Si on N's site with added H near the interface of Si3N4 on the polar faces of GaN, d = 3.9 Å into GaN, interface 1: Ga-polar GaN(0001)/Si<sub>3</sub>N<sub>4</sub> by HSE06 (remark: one site in one model; includes a wider rearrangement of the stack; its depth differs with its charge; not checked against measurements) → H removal energy referenced to the free atom at E<sub>F</sub> = E<sub>v</sub> + E<sub>g</sub> of GaN (positive if bound) 1.10 eV
zinc sulphide (F-43m), S-core 30° Shockley partial with S on the Zn site,, Burgers vector 1/6⟨112⟩, line along ⟨110⟩, glide plane (111), core structure: glide set, unreconstructed, one defect per 15.2 Å of line by r2SCAN (remark: this method missed its lab check in Si; the clean core has a lower form, which was corrected for; the core shifts or is rebuilt, so it depends on the defects' spacing) → binding energy to the dislocation in charge state 0 (positive = attractive) 1.25 eV, binding energy to the dislocation in charge state +1 (positive = attractive) 1.99 eV, binding energy to the dislocation in charge state -1 (positive = attractive) 0.50 eV, binding energy to the dislocation in charge state -2 (positive = attractive) 0.34 eV
antiparallel bilayer of boron phosphide on WS2 sliding from AbA Ba to AbA Cb stacking, bottom-up stacking notation, uppercase anions, strained into a commensurate 1×1 cell by optB86b-vdW (remark: not checked against measurements) → peak interlayer shear stress (out of AbA Cb stacking) 585 MPa
parallel-stacked bilayer WSi<sub>2</sub>N<sub>4</sub> (AbBcBbA BcCaCcB), compressive normal stress of 4 GPa across the layers, letters run bottom to top, capital letters denote anions by rev-vdW-DF2 (remark: not checked against measurements) → vacuum-aligned VBM (upper-side vacuum) -4.981 eV, conduction band edge with respect to the vacuum level above the slab -3.242 eV
gas-phase conversion of ZrCl<sub>2</sub>F<sub>2</sub> to ZrClF<sub>3</sub> via protonolysis by HF with release of HCl by transition-state theory with Eckart tunneling on r²SCAN-D4//ωB97X-D3(BJ) (remark: the same calculation in ωB97M-V missed its lab check on rates; overstated, as the saddle lies below the reactants) → log10 of the bimolecular rate constant in cm³/(molecule·s) at 100 °C (high-pressure limit) -10.4, log10 of the bimolecular rate constant in cm³/(molecule·s) at 200 °C (high-pressure limit) -10.9, log10 of the bimolecular rate constant in cm³/(molecule·s) at 300 °C (high-pressure limit) -11.2, log10 of the bimolecular rate constant in cm³/(molecule·s) at 400 °C (high-pressure limit) -11.5
unpassivated (110) face of rutile-structured TiO<sub>2</sub>, ordered monolayer of the thiol C11H25NS (R-SH → RS* + H*, R = 11-aminoundecyl, H* on a surface anion), 5.23 molecules/nm², 2 per cell by rev-vdW-DF2 (remark: this kind of calculation missed its lab check; sensitive to the slab's thickness; such tilts were far too large; not every molecule is bonded to the surface; protons moved, so the layer isn't quite the equation's product) → average inclination of the tails to the substrate normal 27.5 °
amorphous SiO2 with 1.4 free OH per nm², etch step (*O)3Si(OH) + HF(g) + NH3(g) → (*O)2SiF(OH) + *OH + NH3(g) (HF breaking the Si-O back bond, with NH3 as the proton's relay), at the Si that starts bonded to O at 1.62, O at 1.63, O at 1.65 and O at 1.66 Å, whose 1.66 Å bond breaks, 1.45 nm² cell by rev-vdW-DF2//r²SCAN+rVV10 (remark: not checked against measurements; one patch of a glass that a learned potential made; one site of one small amorphous model; other bonds change too; the surface is metastable, as it has a lower form) → ΔE (separated reactants → separated products) -1.74 eV, desorption energy E<sub>des</sub> of the volatile product 0.79 eV
F diffusion into the Si-terminated hexagonal MoSi<sub>2</sub>(10-11) surface, 9.8 F/nm² adlayer (7/cell), weakest-bound atom, subsurface ≤ 2.15 Å deep → 2.15–4.3 Å deep, most stable site of each range, rest on the surface by rev-vdW-DF2 + harmonic transition-state theory (remark: not checked against measurements; a whole plane shifted sideways, so it may depend on the slab's size) → log10 of the rate coefficient in 1/s at 200 °C 1.5, log10 of the rate coefficient in 1/s at 300 °C 3.5, log10 of the rate coefficient in 1/s at 400 °C 4.9
reaction of the H<sub>2</sub>PO<sub>4</sub>⁻ anion with Si(OSiH<sub>3</sub>)<sub>2</sub>(OH)–OH (model compound for SiO<sub>2</sub>) that cleaves the Si–O linkage in water, 3 additional explicit water molecules, 1 M etchant, associative mechanism by PBE0-D3(BJ)/SMD//B3LYP-D4 (remark: this method missed its lab check; the change with temperature is unreliable) → log10 of the per-bond transition state theory rate in s⁻¹ at 80 °C in 1 M etchant 4.4, log10 of the per-bond transition state theory rate in s⁻¹ at 160 °C in 1 M etchant 4.0
V_O defect in the interface region of Al<sub>2</sub>O<sub>3</sub> on Al<sub>0.25</sub>Ga<sub>0.75</sub>N(0001), 2.9 Å into the amorphous Al2O3 from interface 2, the N face, (000-1), of Al0.25Ga0.75N against Al2O3, total charge +1, reaction: H in the O vacancy → the vacancy + H on a nearby anion by HSE06 + transition-state theory with a kT/h prefactor (remark: one path at one site in one model; not checked against measurements) → log10 of the ZPE-corrected forward rate constant in s⁻¹ at 125 °C -15.7, log10 of the ZPE-corrected forward rate constant in s⁻¹ at 400 °C -3.8, log10 of the ZPE-corrected reverse rate constant in s⁻¹ at 125 °C 8.4, log10 of the ZPE-corrected reverse rate constant in s⁻¹ at 400 °C 10.5
Ga-Zn-O in the amorphous phase (Ga:Zn at. ratio 5:1), Ga atom (neighbours O at 1.86, 1.87 and 1.93 Å; H at 1.53 Å; nearest metal Ga at 2.81 Å; 1.53 Å from the defect) at interstitial H (charge -1; as H on metal; nearest metals Ga at 1.5 Å, Zn at 2.2 Å, Ga at 2.7 Å, Ga at 3.0 Å and Ga at 3.3 Å) by HSE06 ΔSCF on r²SCAN geometries (remark: not checked against measurements; a learned potential made the glass; usually not the lowest form at this charge; includes a lasting rearrangement of the glass; without the cell's charged background, about 0.2 eV higher per unit of positive charge) → Ga 2p core-level binding energy shift relative to the Ga average in the defect-free film -0.01 eV
aqueous cleavage of the Si-O bond of SiH(CH<sub>3</sub>)<sub>2</sub>-OSiH<sub>3</sub> (a cluster model of a silylated oxide or low-k film) by HF, 3 additional explicit water molecules, 1 M etchant, associative mechanism by ωB97M-V/C-PCM//B3LYP-D4 (remark: this method missed its lab check) → G(reactant complex) − G(separated reactants) at 25 °C 31.3 kJ mol⁻¹, Gibbs free energy change for forming the intermediate adduct from the separated reactants at 25 °C 91.7 kJ mol⁻¹, G<sub>rel</sub> of the second TS (Si–O bond rupture with 2 H transfers, 25 °C, isolated reactants = 0) 97.1 kJ mol⁻¹, Gibbs energy ΔG of the post-reactive complex relative to the reactants at infinite separation (25 °C) 25.4 kJ mol⁻¹